Calculated properties

According to r2SCAN meta-GGA, As on C's site next to N on C's site in C (Fd-3m) (charge 0, Cs symmetry) (remark: further local modes may be missing) has an average distance between the defect N atom and 2 neighboring C atoms of 1.374 angstrom and a net spin magnetic moment of 0 Bohr magnetons.